Within r²SCAN, the (10-10) face of manganese hafnium antimonide (MnHfSb2) in P-3m1 (13.7 Å film) is found to have a DOS within ~0.2 eV of EF of 0.495 states/eV per atom, a spin polarisation near the Fermi level of 11.41 % and a largest single-site spin moment (m_max) of 3.885 μ_B. Zr5Te4 in I4/m was studied in LDA, where its theoretical band gap Eg equals 0.0 eV. Within SG4, a 2D sheet of Bi5SbS4Te5 in Cm (1 layer) is found to have an IP of 5.6 eV. The (100) face of Bi2O2Se (bismuth oxyselenide) in C2/c (12.4 Å film) was studied in HSE, where its theoretical band gap Eg equals 2.2 eV.